{"compound": "CaZn2Ti8O19", "space_group": "P1, #1", "method": "r2SCAN", "mean electron effective mass [m_e]": 14.00}
{"compound": "CsRuSe2", "space_group": "C2/c", "method": "r2SCAN+rVV10", "mean electron effective mass [m_e]": 3.30}
{"compound": "clinoenstatite (MgSiO3)", "space_group": "P2_1/c, #14", "method": "r2SCAN", "mean electron effective mass [m_e]": 0.45}
{"compound": "Cu2ZnF6", "space_group": "Pnnm, #58", "method": "r2SCAN", "mean electron effective mass [m_e]": 33.00}